tetragonal TaPt6Ga (P4/mmm), neutral Ta on the Ga site, periodic cell with 32 atoms by r2SCAN+SOC => D(E) averaged from about 0.4 eV below to about 0.4 eV above E_F 0.444 states/eV per atom